Simulation summary

Task: estimate the DFT-r2SCAN result for Eu2Cu2SiGe (space group P-6m2, no. 187).
Answer: elastic tensor component C13 44.85 GPa, elastic tensor component C33 75.98 GPa, elastic tensor component C44 41.25 GPa, largest local magnetic moment (spin contribution) 6.711 Bohr magnetons, ν_VRH 0.268 and isotropic aggregate V_P 4.124 km s⁻¹

Q: What does DFT-r2SCAN give for BaPd2 (space group P6/mmm, no. 191)?
A: The elastic tensor component C13 is 33.28 GPa, the elastic tensor component C33 is 72.98 GPa, the elastic tensor component C44 is 17.52 GPa, the ν_VRH is 0.340, the isotropic aggregate V_P is 3.459 km s⁻¹ and the transverse wave speed c_T in a polycrystalline solid is 1.705 km s⁻¹.

Task: estimate the DFT-HSE06 result for Cs4BeAs2 (space group R-3m, no. 166).
Answer: elastic tensor component C13 5.53 GPa, elastic tensor component C33 31.78 GPa, elastic tensor component C44 4.34 GPa, ν_VRH 0.303, isotropic aggregate V_P 2.385 km s⁻¹ and transverse wave speed c_T in a polycrystalline solid 1.268 km s⁻¹

Task: estimate the DFT-PBEsol result for ZrSiC2 (space group P63mc, no. 186).
Answer: elastic tensor component C13 125.2 GPa, elastic tensor component C33 252.2 GPa, elastic tensor component C44 17.59 GPa, ν_VRH 0.377, isotropic aggregate V_P 7.060 km s⁻¹ and transverse wave speed c_T in a polycrystalline solid 3.136 km s⁻¹